Calculated properties

OH-terminated amorphous SiO₂ (4.1 OH nm⁻²), reaction O-H* + MoCl5 → O-MoCl4* + HCl at a full inhibitor layer of trimethoxy(phenyl)silane (bound by SiPh(OMe)3 + H* → SiC8H11O2* + CH4O; 2.1 per nm²), lateral cell area 1.45 nm², under 10 Pa of gas by transition-state theory on rev-vdW-DF2//r2SCAN+rVV10 (remark: not checked against measurements; an unconfirmed saddle; one patch of a glass that a learned potential made; the slab has a lower form; with estimated vibrations) → log10 of the net turnover frequency in s⁻¹ at 250 °C, neglecting competing reactions -4.5, log10 of the net turnover frequency in s⁻¹ at 400 °C, neglecting competing reactions -3.7, log10 of the net turnover frequency in s⁻¹ at 550 °C, neglecting competing reactions -3.2
a-Si₃N₄ with an areal density of 4.3 per nm² for NH₂ and 4.3 per nm² for NH, reaction Mo(CO)6 → Mo(CO)5* + CO at a full inhibitor layer of hexafluoroacetylacetone (enol) (bound by Hhfac + NH2* → C5HO2F6* + NH3; 1.7 per nm²), less one molecule per cell,, lateral cell area 1.16 nm², under 10 Pa of gas by transition-state theory on ωB97M-V//r2SCAN+rVV10 (remark: not checked against measurements; its edge-sharing tetrahedra may be unusually reactive; one patch of a glass that a learned potential made; the slab has a lower form; with estimated vibrations) → log10 of the net turnover frequency in s⁻¹ at 150 °C, neglecting competing reactions -10.6, log10 of the net turnover frequency in s⁻¹ at 250 °C, neglecting competing reactions -8.6, log10 of the net turnover frequency in s⁻¹ at 350 °C, neglecting competing reactions -7.3
clean (0001) facet of Ru, reaction Hacac → acac* + H* (by O-H scission; Hacac = acetylacetone (enol)), lateral cell area 1.01 nm², under 10 Pa of gas by transition-state theory on rev-vdW-DF2//r2SCAN+rVV10 (remark: this method missed its lab check on sticking probabilities; assumes that the H is carried off; with estimated vibrations) → log10 of the net turnover frequency in s⁻¹ at 150 °C, neglecting competing reactions 2.8, log10 of the net turnover frequency in s⁻¹ at 250 °C, neglecting competing reactions 4.2, log10 of the net turnover frequency in s⁻¹ at 350 °C, neglecting competing reactions 3.9, log10 of the net turnover frequency in s⁻¹ at 450 °C, neglecting competing reactions 3.1
bare amorphous Al₂O₃ surface, reaction MoOCl4 → MoOCl3* + Cl*, lateral cell area 1.11 nm², under 10 Pa of gas by transition-state theory on HSE06-D3(BJ)//r2SCAN+rVV10 (remark: r2SCAN+rVV10 missed its lab check on sticking probabilities; one patch of a glass that a learned potential made; the adsorbed molecule has a nearly broken bond) → log10 of the net turnover frequency in s⁻¹ at 150 °C, neglecting competing reactions -0.9, log10 of the net turnover frequency in s⁻¹ at 250 °C, neglecting competing reactions 1.7, log10 of the net turnover frequency in s⁻¹ at 350 °C, neglecting competing reactions 3.4, log10 of the net turnover frequency in s⁻¹ at 450 °C, neglecting competing reactions 4.0
clean (110) facet of W, reaction C2F3O* → CF3* + CO* at a full inhibitor layer of CF3COOH (bound by CF3COOH → C2OF3* + O* + ½ H2; 3.4 per nm²), cell footprint 1.48 nm² by transition-state theory on rev-vdW-DF2//r2SCAN+rVV10 (remark: r2SCAN+rVV10 missed its lab check on layers' densities and losses; faster ways of decomposing weren't searched; the product can fall back, so it assumes a further step that takes 1 s; the products may lie far above their lowest places) → log10 of the net turnover frequency in s⁻¹ at 150 °C, neglecting competing reactions -13.7, log10 of the net turnover frequency in s⁻¹ at 250 °C, neglecting competing reactions -11.1, log10 of the net turnover frequency in s⁻¹ at 350 °C, neglecting competing reactions -9.3, log10 of the net turnover frequency in s⁻¹ at 450 °C, neglecting competing reactions -8.0